low-density a-InGaZnO<sub>4</sub> (ρ = 4.75 g/cm³), In atom (bonded to 5 O; 3.41 Å from the defect) at an O vacancy (charge +2; the missing O was bonded to 2 In and 1 Ga; nearest metals Ga at 1.7 Å, In at 2.5 Å, In at 2.7 Å, Zn at 3.1 Å and In at 3.4 Å) / LAK on r2SCAN geometries (remark: such values missed their lab check, which had only other elements; a learned potential made the glass) / quadrupole coupling C_Q of ¹¹⁵In -173 MHz
gaseous MnS2⁺, triplet, rearranged, cation of: manganese disulfide / ωB97X-D3(BJ) / Hirshfeld charge on the Mn atom 0.65 e / Hirshfeld charge on each S atom 0.17 e / Hirshfeld spin population on the Mn atom 3.27 / Hirshfeld spin population on each S atom -0.63
bare Mo(110), reaction MoCl5 → MoCl5* (between the inhibitors) at a full inhibitor layer of butylamine (bound by BuNH2 → C4H10N* + ½ H2; 5.9 per nm²), less one molecule per cell,, 1.54 nm² cell / r2SCAN+rVV10 (remark: not checked against measurements; the top may be a constrained point on the way into the layer) / transition-state energy (relative to the separated reactants) -1.49 eV
gaseous Co(NO), name: nitrosylcobalt / ωB97M-V//ωB97X-D3(BJ) (remark: not checked against measurements; a ground state's spin is unsure; spin-contaminated; lacks the spin-orbit correction; a species has a lower electronic state than the one used) / vertical electron affinity 0.69 eV
surface reaction B2(ads) → 2 B(ads) on Si-terminated IrSi(011) (lattice constants b < a < c) / rev-vdW-DF2 (remark: this method missed its lab check) / activation barrier from the adsorbed reactant 1.36 eV
Si(111) surface with each topmost Si atom capped by one CH<sub>3</sub>, O atom (bonded to 2 Si of the surface) of reacted H2O2 (split into H2O (with no bond to the surface) and O (on Si)), coverage = 0.87/nm2 / r2SCAN+rVV10 (remark: other products may be lower) / shortest bond length O-Si (to the surface) 1.63 Å / longest bond length O-Si (to the surface) 1.65 Å / height above the adsorbate-free surface's top heavy atom -1.6 Å
β-trisilicon tetranitride (P6<sub>3</sub>/m, #176), vanadium-on-Si substitution, charge +1, atom: Si with 4 N at 1.72 to 1.77 Å, 3.1 Å from the defect / HSE06 ΔSCF on r2SCAN geometries (remark: such values missed their lab check; the frozen core may make Si's shifts 10 to 20% too large) / core-level Si 2p binding-energy shift (relative to the perfect crystal) 0.59 eV
N in place of O at the 180° domain wall on (010) in polar orthorhombic (Pca21) Hf0.5Zr0.5O2, with the tetragonal pattern reversed and the polar layers in register, which is locally Pbca, cations ordered in planes that alternate along c, charge -1, defect at (0.25, 0.75, 0.25) of the non-polar parent's cell, 3-fold O site, one defect per 53 Å² of wall / PBEsol on r2SCAN+rVV10 geometries (remark: not checked against measurements; uncorrected for its images' field, which can attract the wall) / binding energy to the wall (positive if they attract) 0.045 eV / size of its energy difference between the two domains 0.000 eV